First-principles data

Formula; Space group; Functional; Result
InO4Ta; Cmcm; HSE; "unit-cell edge length a 5.985 Å; cell parameter along the b axis 8.933 Å; length of lattice vector c 6.712 Å; density 6.659 g/cm3; average distance from each atom to its closest neighbor 1.883 Å; minimum distance from Ta to its nearest neighbors 1.802 Å"
GaLiNiRu; F-43m; GGA-PBEsol; "unit-cell edge length a 5.776 Å; density 8.148 g/cm3; average distance from each atom to its closest neighbor 2.501 Å"